Calculated properties

When triclinic Al3Na3O16P4 (P-1) is calculated with r2SCAN, the net magnetic moment is 0.00 μB/atom.
We ran r2SCAN+rVV10 on orthorhombic Na2S3Si (Cmc2_1) and found that its net magnetic moment is 0.00 μB/atom.
We ran r2SCAN+D4 on monoclinic ordered AlTe0.5Se0.5 (P2_1/m) and found that its net magnetic moment is 0.00 μB/atom.
When cubic Ru8Th5Y3 (Pm-3m) is calculated with r2SCAN+rVV10, the net magnetic moment is 0.00 μB/atom.
We ran r2SCAN on Ba2Pd6Sb (C2/m) and found that its net magnetic moment is 0.00 μB/atom.
We ran r2SCAN on trigonal Ge3NbTi4 (P-31m) and found that its net magnetic moment is 0.00 μB/atom.
We ran r2SCAN+rVV10 on orthorhombic BCl4Cs (Pnma) and found that its net magnetic moment is 0.00 μB/atom.
When orthorhombic Ca2PdSr (Cmcm) is calculated with BEEF-vdW, the net magnetic moment is 0.00 μB/atom.
We ran BEEF-vdW on tetragonal CsF4KRb2 (P4/mmm) and found that its net magnetic moment is 0.00 μB/atom.
When tetragonal O5SiSr3 (I4/mcm) is calculated with r2SCAN, the net magnetic moment is 0.00 μB/atom.
We ran r2SCAN+rVV10 on tetragonal FNbO2 (P4/mmm) and found that its net magnetic moment is 0.00 μB/atom.
When Mg3V5B12 (P-6m2) is calculated with r2SCAN, the net magnetic moment is 0.00 μB/atom.
When rhombohedral H2MgO2 (R-3m) is calculated with r2SCAN+rVV10, the net magnetic moment is 0.00 μB/atom.
When rhombohedral Ac2BiI2 (R3m) is calculated with optB86b-vdW, the net magnetic moment is 0.00 μB/atom.
We ran r2SCAN on monoclinic AlH4I3Sr2 (P2_1) and found that its net magnetic moment is 0.00 μB/atom.
When ThTcSi (Pnma) is calculated with r2SCAN, the net magnetic moment is 0.00 μB/atom.
When cubic GaI (Fm-3m) is calculated with r2SCAN+rVV10, the net magnetic moment is 0.00 μB/atom.
We ran r2SCAN+rVV10 on LaSnI (P-3m1) and found that its net magnetic moment is 0.00 μB/atom.
We ran r2SCAN on orthorhombic CaGe (Cmcm) and found that its net magnetic moment is 0.00 μB/atom.
We ran r2SCAN+rVV10 on orthorhombic CdH6I2P2 (Imma) and found that its net magnetic moment is 0.00 μB/atom.
We ran PBE on orthorhombic Ni3Th2 (Cmcm) and found that its net magnetic moment is 0.00 μB/atom.
When cubic BaGePt (P2_13) is calculated with r2SCAN, the net magnetic moment is 0.00 μB/atom.
We ran r2SCAN on SrLaAl6 (P-6m2) and found that its net magnetic moment is 0.00 μB/atom.
We ran r2SCAN on orthorhombic AuNd2Si3 (Imm2) (remark: 4f moments left out) and found that its net magnetic moment is 0.00 μB/atom.